Calculated properties

Crystal & Space group & System & Functional & Remark & Result \\
\hline
reconstructed variant of F-bearing amorphous SiO₂ & - & one impact of a neutral 50 eV Ar atom, incidence along the surface normal, impact parameter 0.56 Å with respect to F at 1.4 Å depth and 0.92 Å with respect to Si at 2.3 Å depth, surface temperature 0 K, depth counted downward from the top host atom & r²SCAN molecular dynamics & one trajectory, not a mean; a learned potential made the glass & kinetic energy (KE) of the substrate atoms at a simulation time of 0.8 fs 0.00 eV; kinetic energy (KE) of the substrate atoms at a simulation time of 5 fs 0.00 eV; kinetic energy (KE) of the substrate atoms at a simulation time of 9.2 fs 0.04 eV; kinetic energy (KE) of the substrate atoms at a simulation time of 13.7 fs 2.33 eV; kinetic energy (KE) of the substrate atoms at a simulation time of 15.7 fs 7.67 eV; kinetic energy (KE) of the substrate atoms at a simulation time of 19.9 fs 24.63 eV \\
β-Si3N4(0001) with 6.0 NH2 and 6.0 NH per nm² & - & reaction N-AlMe(OiPr)* + N2H4 → N-Al(OiPr)(NHNH2)* + CH4 (co-reactant's ligand exchange; following N-H* + AlMe2(OiPr) → N-AlMe(OiPr)* + CH4; the grafted Al is bonded to one N and two NH2 of the surface), 1.50 nm² cell & RPBE//r²SCAN+rVV10 & not checked against measurements & binding energy of the reactant to the surface (negative if bound) -0.01 eV; reaction energy after byproduct desorption, relative to the separated reactants -0.88 eV; reaction energy ΔE_r before product desorption, referenced to the separated reactants -0.81 eV; desorption energy of the gaseous byproduct -0.07 eV \\
pristine Ir(111) & - & band of the Si-H stretch of SiH bonded to three Ir (one mode per cell) at the reacting site after the step SiH3* → SiH2* + H* (earlier: SiH4 dissociates at its bond to H), in-plane cell area of 1.0 nm² & PBEsol & one H had left the Si atom beforehand, which the equation doesn't show; the product may have lower forms & mean length of the bonds involved in the stretch 1.496 Å \\
Cl/Si(100) at a coverage of 10.2 atoms/nm² (starting from the clean p(2×2) buckled-dimer surface) & - & one impact of a neutral 15 eV Ar atom, impinging along the normal 0.1 Å from the top atom (Cl), path 0.10 Å from Cl raised 1.0 Å above the top and 1.68 Å from Si at the top, 0 K substrate & r²SCAN molecular dynamics & not checked against measurements; one trajectory, not a mean & number of slab bonds broken and not re-formed between the remaining atoms after relaxation 3; number of bonds formed in the slab between the remaining atoms after relaxation 2 \\
reactant complex of the gas-phase oxidative addition Ir(Me-amd)(CO)2 + SiH2Cl2 → Ir(Me-amd)(SiH2Cl)Cl(CO)2 & - & singlet; Me-amd: N,N'-dimethylacetamidinate & ωB97X-D3(BJ) & - & S − ΣS(free reactants) at 298 K, 1 bar -168.6 J/(mol K); Hirshfeld charge of the first reactant fragment 0.08 e \\
amorphous InGaZnO_x (In/Ga/Zn molar ratio 1/3/2) & - & Ga atom (bonded to 4 O; 3.71 Å from the defect) at an O vacancy (charge 0; the missing O was bonded to 2 Ga and 1 Zn; nearest metals Ga at 1.5 Å, Ga at 1.6 Å, Zn at 1.9 Å, Ga at 3.5 Å and Zn at 3.5 Å) & HSE06 on r²SCAN geometries & such values missed their lab check; a learned potential made the glass & C_Q (e²qQ/h) of ⁷¹Ga -19.7 MHz \\
TiSi & Pnma & interstitial Sn diffusion, axes b < c < a & PBEsol on r²SCAN geometries & not checked against measurements & migration barrier E_m (∥ [100]) 2.24 eV; 3D migration barrier 2.95 eV; dissolution energy of Sn at the rate-limiting saddle point (reference: bulk tin) 7.77 eV; relative energy of the true interstitial configuration, referenced to the most stable configuration with the atom on a host site 2.47 eV; E_m for the direct interstitial mechanism, solute never residing on a host site 0.65 eV \\
pristine Si₀.₅Ge₀.₅(100) with buckled dimers in a p(2×2) arrangement & - & S atom (in F3S; bonded to 3 F, and to Ge of the surface) of reacted SF6 (split into F3S (on Ge), F (on Ge) and 2 × F (on Si)), surface concentration Γ = 0.82 nm⁻² & r²SCAN on r²SCAN+rVV10 geometries & one random arrangement of the alloy; other products may be lower; less sure, as electrons probably drifted into a level that the hole pulls down & final-state partial charge on S from Bader analysis, including the charge of the core hole 1.19 e; adsorbate Bader electron gain in the core-hole state (overstates charge transfer) 0.59 \\
reaction Ru(tmm)(CO)3* → Ru(CH2C(CH)CH2)(CO)3* + H* on Ru(10-15) precovered with 2.4 tmm per nm² & - & 1.69 nm² cell, tmm: trimethylenemethane & RPBE//rev-vdW-DF2 & the barrier may be far too high, as the path may not begin at the reactant's lowest pose & transition-state energy referenced to the vapor-phase reactant 1.84 eV; transition-state destabilisation relative to the clean surface, both energies referenced to the gas (positive = less stable) 3.24 eV \\
AlAs & F-43m & under uniaxial compression along [111], all other stress components relaxed & RPBE & - & true compressive stress at 12% compression 14.3 GPa; true compressive stress at 14% compression 16.4 GPa; true compressive stress at 16% compression 18.2 GPa; true compressive stress at 18% compression 19.7 GPa \\
GaN(10-10), with one F on each top Ga and one H on each top N & - & recoil ejection of H from the surface, kick along the outward normal to the H atom, which has 1 H-N bond to the surface and lies 0.65 Å below the highest atom, 0.99 nm² cell at 0 K & r²SCAN & not checked against measurements & rigid dissociation energy for loss of neutral H (no atoms relaxed) 5.14 eV \\
H-loss channel forming Mg(NiPr₂)⁻ in DEA to gaseous MgH(NiPr₂) & - & - & B2GP-PLYP-D3(BJ)//ωB97X-D3(BJ) & not checked against measurements & 0 K thermochemical threshold energy 2.01 eV \\
Pt(001)/P4mm-BaTiO₃(001)/Pt(001) junction in short circuit & - & 17 cation planes thick, ending in TiO2, fcc Pt strained to fit the film, abrupt single-domain model, with Sn in place of all the outermost cations at its top interface, polarized toward the top interface, reached by spontaneous reversal from the opposite polarity & TASK on r²SCAN+rVV10 geometries & not checked against measurements & out-of-plane electric field in the film (negative when opposite to the polarization) 3.7 MV/cm \\
thermal atomic layer deposition of Rh on Rh(211) using (MeCp)Rh(chd) followed by H₂ & - & doses: 10 Pa for 2 s then 100 Pa for 10 s, with 5 s purges, chd: 1,3-cyclohexadiene & a mean-field microkinetic model on optB88-vdW//rev-vdW-DF2 (worse than guessing on published processes) & this model missed its lab check; every site acts as a step edge in the model; the precursor already loosens a ligand as it lands; the model has no sink for the precursor's carbon, so any that stays limits growth; unlimited, CVD-like growth from an endless supply of gas, with solid C favoured; not yet steady & net Rh GPC at 200 °C 1.1 atoms/nm² \\
amorphous In-Ga-Zn oxide (In:Ga:Zn = 3:1:2) & - & In atom (bonded to 5 O; to 6 O without the defect; 3.13 Å from the defect) at an O vacancy with one H 2.8 Å away (charge -1; as H on metal; the missing O was bonded to 1 In, 1 Ga and 2 Zn; the metals nearest to the vacant site are Ga at 1.5 Å, In at 1.8 Å, Zn at 2.7 Å, Zn at 2.9 Å and Zn at 3.0 Å) & HSE06 on r²SCAN geometries & such values missed their lab check, which had only other elements; a learned potential made the glass; it may ionize in a larger cell; metals trap two of the electrons, and in HSE06 such forms are almost never as stable as charge +1 & ¹¹⁵In C_Q -457 MHz \\
amorphous Ta₂O₅ with 4.7 OH groups per square nanometer & - & reaction O-H* + O-AlMe(OiPr)* → (O)2Al(OiPr)* + CH4 (later ligand exchange; following O-H* + AlMe2(OiPr) → O-AlMe(OiPr)* + CH4; the grafted Al is bonded to one O and one OH of the surface), A = 1.27 nm² per surface cell & HSE06-D3(BJ)//r²SCAN+rVV10 & not checked against measurements; may be largely strain; one patch of a glass that a learned potential made & reaction energy with products at infinite separation -0.35 eV; energy change of reaction up to the adsorbed products -0.57 eV; desorption energy E_des (gaseous product) 0.22 eV \\